rhombohedral BaNa4P2 (R-3m), gap: HSE06, wavelength: 589, thickness: 500 / r2SCAN with independent particles and HSE06's gap, where absorption reaches 1 per μm / photon energy at which the absorption coefficient reaches 1 μm⁻¹ 1.63 eV
ottemannite S3Sn2 (Pnma), gap: HSE06, wavelength: 589, thickness: 500 / r2SCAN+rVV10 with independent particles and HSE06's gap, where absorption reaches 1 per μm (remark: by direct transitions alone, 0.15 eV above the indirect gap) / photon energy at which the absorption coefficient reaches 1 μm⁻¹ 1.39 eV